third transition state in the aqueous cleavage of the Al-O bond of Al(OH)2(H2O)-OSi(OH)3 (a cluster model of a silicate of Al) by two HF, 3 further explicit waters, etchant at 1 mol/L, its parts already together, a path on which the metal first binds the new group; at this point: 2 H transfers / ωB97M-V/SMD//B3LYP-D4 / Wiberg bond index of the Al–O bond to the leaving group: 0.35 / q_IAO(central Al): 1.49 e / leaving-oxygen IAO charge: -0.95 e